r2SCAN meta-GGA gives GaN [P$\bar{6}$m2] (remark: doubtful: it includes the strain energy of another functional's geometry) an energy relative to wurtzite of 1010 meV/atom.

PBE+D3 predicts that zinc-blende CdS has an energy relative to wurtzite of 0.41 meV/atom.